r2SCAN+rVV10 run on Ru(0001)/RuB2(210) finished: interfacial separation = 1.42 Å
r2SCAN+rVV10 run on TiAl(101)/CaZrO3(001) finished: interfacial separation = 1.31 Å